Calculated properties

With MACE-MPA-0 (machine-learned potential), we obtain for a neutral vacancy on the aluminum sublattice (site 2 of 5) in Al$_{10}$Cu$_2$Pt$_3$ in C2/m (45-atom cell, from the pure elements) a defect formation energy of 2.0 eV.

Calculations on Zr substituting for Ti (next to 4 Co, 4 Mo and 6 Ti) in Ti4MoCo3 in P4/mmm (1 in 16) with GGA-PBEsol yield a density of states within about 0.4 eV of the Fermi level of 1.006 states/eV per atom.

Calculations on SnPd$_5$Se$_2$ in I4/mmm with r2SCAN+D3(BJ) yield a volume of 18 Å³ per atom.

With GGA-PBEsol, we obtain for HgCd$_2$STe$_2$ in I-4m2 a volume of 31 Å³ per atom.

Calculations on a neutral vacancy on the yttrium sublattice (next to 2 Bi, 6 Mg and 6 Y) in BiY$_6$Mg$_5$ in Immm (24-atom cell) with HISS yield a density of states within about 0.4 eV of the Fermi level of 0.644 states/eV per atom.

Calculations on the Cu$_8$Ni(001) surface in I4/mmm (7.1 Å film) with GGA-PBEsol yield a surface energy of 2.0 J/m².

Calculations on a neutral Cu interstitial in Zn3Se2Te in P3m1 (24-atom cell) with HSE (remark: doubtful) yield a net spin moment of the cell of 0.000 μB and a largest spin moment on one atom of 0.000 μB.

Calculations on ZnCu$_2$GeTe$_4$ in C2 with r²SCAN yield a volume of 27 Å³ per atom.

With LAK, we obtain for a neutral tantalum-on-arsenic antisite (next to 4 As, 4 Ta and 1 V) in VTaSi$_2$As$_2$ in P4mm (24-atom cell, from the pure elements) (remark: doubtful: it includes the strain energy of another functional's geometry) a defect formation energy of 2.9 eV.

Calculations on a neutral sulfur-on-selenium antisite (site 2 of 4) in Pt$_2$TaS$_2$Se$_4$ in P3m1 (36-atom cell, from the pure elements) with HSE06+D3(BJ) (remark: doubtful: it includes the strain energy of another functional's geometry) yield a defect formation energy of -0.4 eV.

Calculations on vanadium at the niobium position (site 1 of 2) in WNbS$_4$ in Cm (1 in 6) with HSE06+D3(BJ) yield a density of states within about 0.4 eV of the Fermi level of 0.128 states/eV per atom, a spin polarisation near the Fermi level of -62.07 %, a net spin moment of the cell of 5.527 μB and a largest spin moment on one atom of 1.500 μB.

Calculations on the (11-20) surface of HfNbCSn in P-3m1 (6.5 Å film) with SG4 yield a work function of 3.6 eV.